Compound; Symmetry; Case; Theory; Result
Rb₇InGe₈Te₁₂; R3, #146; NM calculation; r2SCAN+rVV10; "volumetric mass density 4.66 g/cm3; energy of cohesion 3.02 eV per atom"
Sr₈Ru₄WTeO₂₄(001) surface; P2/m, #10; -; DFT (r2SCAN); γ_surf 0.68 J m-2